Calculated properties

Within PBE, InAg<sub>3</sub> [I4/mmm, No. 139] is found to have a formation enthalpy of -0.04 eV/atom.

Within PET-OMAD-S (machine-learned potential), Sc<sub>3</sub>Ta<sub>3</sub>AlGaN<sub>2</sub> [Amm2, No. 38] is found to have a formation enthalpy of -0.91 eV/atom.

Mg3Zn2O5 [I4/mmm] was studied in r²SCAN+D3(BJ)-ATM, where its formation enthalpy equals -2.44 eV/atom.

Within PBEsol, Y<sub>2</sub>Sc<sub>2</sub>In<sub>2</sub>GaN<sub>7</sub> [Imm2, No. 44] is found to have a formation enthalpy of -1.01 eV/atom.

HfTi<sub>3</sub>O<sub>8</sub> [Immm, No. 71] was studied in PBEsol, where its formation enthalpy equals -3.25 eV/atom.

Within PET-MAD-S 1.6 (machine-learned potential), lead monoselenide (PbSe) [Cmcm, No. 63] (remark: doubtful: it includes the strain energy of another functional's geometry) is found to have a formation enthalpy of -0.65 eV/atom. As measured, PbSe (clausthalite, Fm-3m) has a formation enthalpy of -100 kJ/mol, or -0.5182 eV/atom (298.15 K).

Within MACE-MPA-0 (machine-learned potential), GaSc<sub>3</sub>O<sub>6</sub> [R3, No. 146] is found to have a formation enthalpy of -3.23 eV/atom.

Within BLYP, Li2TaNbO6 [R3] (remark: doubtful: it includes the strain energy of another functional's geometry) is found to have a formation enthalpy of -2.77 eV/atom.

Ge<sub>3</sub>Si<sub>3</sub>N<sub>8</sub> [Cc, No. 9] was studied in MACE-MPA-0 (machine-learned potential), where its formation enthalpy equals -0.63 eV/atom.

Within LDA, KLaTi<sub>2</sub>O<sub>6</sub> [I-42m, No. 121] is found to have a formation enthalpy of -3.38 eV/atom.

WMoSSe3 [Pmn21] was studied in PBE+D3(BJ), where its formation enthalpy equals -0.69 eV/atom.

Sn7GeSi4C4 [Cm] was studied in PBEsol, where its formation enthalpy equals 0.20 eV/atom.

Within PBEsol, Li5NCl2 [R-3m] is found to have a formation enthalpy of -1.16 eV/atom.

Sc<sub>2</sub>Si<sub>3</sub>N<sub>4</sub>O<sub>3</sub> [P-42<sub>1</sub>m, No. 113] was studied in revPBE (remark: doubtful: it includes the strain energy of another functional's geometry), where its formation enthalpy equals -1.78 eV/atom.

PtCu<sub>5</sub> [P-3m1, No. 164] was studied in PBEsol, where its formation enthalpy equals -0.03 eV/atom.

Ta3Si5Ge [C2] was studied in r2SCAN (remark: doubtful: it includes the strain energy of another functional's geometry), where its formation enthalpy equals -0.39 eV/atom.

Within PBEsol, Ga<sub>2</sub>AlP<sub>2</sub>As [Cm, No. 8] is found to have a formation enthalpy of -0.42 eV/atom.

Within r2SCAN, Ga<sub>2</sub>Al<sub>2</sub>Sb<sub>3</sub>As [Fmm2, No. 42] (remark: doubtful: it includes the strain energy of another functional's geometry) is found to have a formation enthalpy of -0.31 eV/atom.

Within PW91, a two-dimensional (2D) nanosheet of PdNb<sub>2</sub>S<sub>6</sub> (remark: doubtful: it includes the strain energy of another functional's geometry) is found to have a formation enthalpy of -0.82 eV/atom.

In<sub>2</sub>Al<sub>5</sub>Ga<sub>3</sub>Sb<sub>10</sub> [Pm, No. 6] was studied in PBE+D3(BJ) (remark: doubtful: it includes the strain energy of another functional's geometry), where its formation enthalpy equals -0.07 eV/atom.

Within PBEsol, SrCd<sub>2</sub>PSb [P3m1, No. 156] is found to have a formation enthalpy of -0.52 eV/atom.

Within PET-OMat-S (machine-learned potential), ZrSnS<sub>2</sub>Se<sub>2</sub> [P2/m, No. 10] (remark: doubtful: it includes the strain energy of another functional's geometry) is found to have a formation enthalpy of -0.85 eV/atom.

Within optB88-vdW, ZrSnS<sub>4</sub> [P2/m, No. 10] is found to have a formation enthalpy of -1.10 eV/atom.

Ba<sub>3</sub>In<sub>2</sub>Sb<sub>4</sub> [C2/m, No. 12] was studied in RPBE, where its formation enthalpy equals -0.82 eV/atom.

Within rev-vdW-DF2, hexagonal antiperovskite NaBa<sub>3</sub>N (remark: doubtful: it includes the strain energy of another functional's geometry) is found to have a formation enthalpy of -0.38 eV/atom.

Within MACE-MPA-0 (machine-learned potential), Mg<sub>2</sub>GeZnO<sub>4</sub> [P2/m, No. 10] is found to have a formation enthalpy of -1.89 eV/atom.

dihafnium silicide (Hf<sub>2</sub>Si) [I4/mcm, No. 140] was studied in MACE-MPA-0 (machine-learned potential), where its formation enthalpy equals -0.74 eV/atom. Experimentally, it has a formation enthalpy of -190 kJ/mol (298 K).

Within PBEsol+D3(BJ), K5Ca2P3 [I4/mmm] (remark: doubtful: it includes the strain energy of another functional's geometry) is found to have a formation enthalpy of -0.56 eV/atom.

Ru<sub>2</sub>HgSi [P4/mmm, No. 123] was studied in PET-OMat-S (machine-learned potential), where its formation enthalpy equals -0.07 eV/atom.

Zn<sub>2</sub>ScInAl<sub>2</sub>O<sub>8</sub> [C2/m, No. 12] was studied in PBEsol, where its formation enthalpy equals -2.42 eV/atom.

ZrTi3 [P63/mmc] was studied in PBE (remark: doubtful: it includes the strain energy of another functional's geometry), where its formation enthalpy equals 0.04 eV/atom.

WAsBr [P63mc] was studied in optB88-vdW (remark: doubtful: it includes the strain energy of another functional's geometry), where its formation enthalpy equals -0.08 eV/atom.